Simulation summary

With transition-state theory on r2SCAN+rVV10 (no better than guessing on published processes), we obtain for the initial uptake of tricarbonyl(trimethylenemethane)ruthenium after the inhibitor bis(dimethylamino)dimethylsilane (100 Pa; a layer with a one-molecule gap in each cell wherever it stays, which leaves SiOCH with none) on bare C54-TiSi2(001) versus methylated amorphous SiO2 (a model of SiOCH), with 2.8 Si-CH3 and 1.4 OH per nm² (precursor at 10 Pa) (remark: this method missed its lab check on sticking probabilities; first steps on ideal surfaces, not a film's selectivity; one patch of a glass that a learned potential made; the slab has a lower form; the slab may have a lower form; this approach missed its lab check on selectivity; uptake on SiOCH may be too low; uptake on TiSi2(001) may be too high) a log₁₀(r(TiSi2(001))/r(SiOCH)), T = 150 °C of 11.0.